Calculated properties

SevenNet-l3i5 (machine-learned potential) run on HfZrSe3Te (space group Pm), Nb substituting for Zr, 1 in 4 (remark: doubtful: it includes the strain energy of another functional's geometry) finished: substitution energy = 1.9 eV
rev-vdW-DF2 run on Si5C4Ge (space group Cm), Ga substituting for Si (site 2 of 5), 1 in 15 (remark: doubtful: it includes the strain energy of another functional's geometry) finished: substitution energy = 0.3 eV
DFT (PBE) run on InAlPSb (space group R3m), Ge substituting for P, 1 in 7 (remark: doubtful) finished: substitution energy = 1.2 eV
DFT-LDA run on ScCu2InO4 (space group P-3m1), zirconium-for-scandium substitution, site fraction 1/4 finished: substitution energy = 1.2 eV
DFT (PBE) run on Lu2CdS4 (space group I41/amd), Bi substituting for Cd, 1 in 4 finished: substitution energy = 2.0 eV
r²SCAN+D3(BJ) run on 2H-WS2 (space group P63/mmc), vanadium-for-tungsten substitution, site fraction 1/8 finished: substitution energy = -0.2 eV
DFT (PBEsol) run on Th2SbO2I (space group P4mm), tellurium-for-iodine substitution, site fraction 1/4 (remark: doubtful) finished: substitution energy = 0.2 eV
AM05 run on Na4HgP2 (space group R-3m), germanium-for-phosphorus substitution, site fraction 1/8 (remark: doubtful: it includes the strain energy of another functional's geometry) finished: substitution energy = 1.5 eV
LAK run on K2MnV2O7 (space group P-421m), Zr substituting for V, 1 in 4 (remark: doubtful: it includes the strain energy of another functional's geometry) finished: substitution energy = -0.2 eV
DFT (PBEsol) run on NbMoB4 (space group Pmmm), O substituting for B (site 1 of 2), 1 in 16 finished: substitution energy = 0.2 eV
PET-OMat-S+D3(BJ) (machine-learned potential) run on Al2Se3 (space group Cc), iodine-for-selenium substitution (site 1 of 3), site fraction 1/18 finished: substitution energy = 0.5 eV
DFT-LDA run on NbTi3C4 (space group R-3m), chlorine-for-carbon substitution (next to 6 Ti), site fraction 1/16 (remark: doubtful: it includes the strain energy of another functional's geometry) finished: substitution energy = 0.1 eV
DFT (PBEsol) run on ordered Sn0.5Ge0.5 (space group R-3m), gallium-for-tin substitution, site fraction 1/14 finished: substitution energy = 0.1 eV
PBEsol+D3(BJ) run on trigonal Te (space group P3221), Sb substituting for Te, 1 in 27 (remark: doubtful: it includes the strain energy of another functional's geometry) finished: substitution energy = -0.1 eV
vdW-DF run on ZrCl3 (space group P63/mcm), V substituting for Zr, 1 in 6 (remark: doubtful: it includes the strain energy of another functional's geometry) finished: substitution energy = 1.0 eV
r2SCAN meta-GGA run on SnO2 (space group Cmmm), gallium-for-tin substitution (site 2 of 2), 1-in-8 doping, with -2.4% equibiaxial strain parallel to (110) (remark: doubtful: it includes the strain energy of another functional's geometry) finished: substitution energy = 2.0 eV
PBE+D3(BJ) run on In3Al3PAs5 (space group P3m1), Ge substituting for Al (site 2 of 3), 1 in 9 (remark: doubtful: it includes the strain energy of another functional's geometry) finished: substitution energy = 1.4 eV
r2SCAN meta-GGA run on CoPtSi2 (space group Pmc21), Cu substituting for Co, 1 in 8 (remark: doubtful: it includes the strain energy of another functional's geometry) finished: substitution energy = 1.2 eV
r²SCAN+D3(BJ) run on MoTe4Br (space group P-1), antimony-for-tellurium substitution (site 1 of 4), site fraction 1/16 finished: substitution energy = 0.9 eV
PBE+D3(BJ) run on Mg3SbBi (space group P3m1), lithium-for-magnesium substitution (next to 3 Bi and 3 Sb), 1-in-18 doping, with -0.8% equibiaxial strain parallel to (0001) (remark: doubtful: it includes the strain energy of another functional's geometry) finished: substitution energy = -0.2 eV
DFT (PBEsol) run on ZnTiO2Cl2, Br substituting for Cl (next to 2 Ti) in a sheet, 1 in 8 (remark: doubtful: it includes the strain energy of another functional's geometry) finished: substitution energy = 0.3 eV
r2SCAN meta-GGA run on GaAl4P5 (space group I-4), Si substituting for P (next to 4 Al), 1 in 15 (remark: doubtful: it includes the strain energy of another functional's geometry) finished: substitution energy = 3.1 eV
MACE-MPA-0 (machine-learned potential) run on HfSnZr2O6S2 (space group Fmm2), titanium-for-zirconium substitution, site fraction 1/4 finished: substitution energy = 1.0 eV
DFT-LDA run on Zr2AlN MAX phase, tin-for-aluminum substitution, site fraction 1/8 (remark: doubtful: it includes the strain energy of another functional's geometry) finished: substitution energy = -0.4 eV
DFT (PBEsol) run on GeSi2N4 (space group Pm), Al substituting for Si (site 1 of 4), 1 in 12 finished: substitution energy = 1.3 eV
PBEsol+D3(BJ) run on KBiF6 (space group Ia-3), rubidium-for-potassium substitution, site fraction 1/4 (remark: doubtful: it includes the strain energy of another functional's geometry) finished: substitution energy = 0.0 eV
r2SCAN meta-GGA run on ordered Ta0.75Nb0.25C (space group Cmmm), tin-for-tantalum substitution (site 2 of 2), site fraction 1/12 finished: substitution energy = 5.8 eV
PBE+D3(BJ) run on HfSnSe4 (space group P2/m), As substituting for Se (next to 2 Hf and 1 Sn), 1 in 16 finished: substitution energy = 1.5 eV
SevenNet-0 (machine-learned potential) run on vacancy-ordered double perovskite Cs2PtBr6 (space group Fm-3m), In substituting for Pt, 1 in 4 finished: substitution energy = -1.7 eV
WC run on AlB2-type TaB2 (space group P6/mmm), lead-for-tantalum substitution, site fraction 1/8 (remark: doubtful: it includes the strain energy of another functional's geometry) finished: substitution energy = 8.2 eV
DFT-LDA run on trigonal Se, substitutional phosphorus atom, site fraction 1/27 (remark: doubtful: it relaxed to a cell whose proportions differ from the given one's by over 8%) finished: substitution energy = 0.4 eV
DFT-LDA run on NaBiTe2 (space group R-3m), lead-for-bismuth substitution, site fraction 1/7 (remark: doubtful: it includes the strain energy of another functional's geometry) finished: substitution energy = 0.4 eV